AlN(0001) at an F coverage of 3/4 relative to the outermost Al atoms, recoil ejection of AlF2 from the surface, kick along the outward normal to the group AlF2 as a whole with ligands that it shared with its neighbours, which has 3 Al-N and 2 F-Al bonds to the surface and whose Al lies 1.69 Å below the highest atom, 1.00 nm² cell at 0 K, one trajectory after a recoil of 18.94 eV by r2SCAN molecular dynamics → force on the AlF<sub>2</sub> group directed back towards the surface at 78.32 fs 2.12 eV/Å, force on the AlF<sub>2</sub> group directed back towards the surface at 100.63 fs 0.37 eV/Å